First-principles data

Q: What does DD-PBE0 on HSE06 geometries give for Fe on Ga's site next to a vacancy of Ga in wurtzite GaN in P63mc (charge -2, spin 3, about C1 symmetry, nucleus: Ga with 4 N at 1.92 to 1.96 Å, 5.54 Å from the atom with the most spin)?
A: The ⁶⁹Ga nuclear quadrupole coupling eQV_zz/h is 14.0 MHz and the N↑ − N↓ in the atom's Voronoi cell is -0.005 electrons.

Task: estimate the DD-PBE0 on HSE06 geometries result for a gallium vacancy defect (VGa) in beta-gallium sesquioxide (charge 0, spin 1/2, on the Ga site with 4 O at a mean 1.84 Å, about C1 symmetry, nucleus: Ga with 5 O at 1.88 to 2.10 Å, 3.79 Å from the atom with the most spin) (remark: this charge is never the stable one).
Answer: ⁶⁹Ga nuclear quadrupole coupling eQV_zz/h 29.4 MHz and N↑ − N↓ in the atom's Voronoi cell 0.002 electrons